Computed values

Within DFT-r2SCAN, an O atom (bonded to 1 In and 2 Ga; 2.93 Å from the defect) at an O vacancy holding one H (charge -1; as H on metal; the missing O was bonded to 1 In and 3 Zn; nearest metals Zn at 1.7 Å, Zn at 1.9 Å, Zn at 2.6 Å, In at 3.1 Å and Ga at 3.3 Å) in InGaZnO4 (amorphous) (remark: such values missed their lab check; a learned potential made the glass; metals trap two of the electrons, and in HSE06 such forms are almost never as stable as charge +1) is found to have a C_Q(¹⁷O) of 5.73 MHz and a quadrupole asymmetry parameter η of 0.20.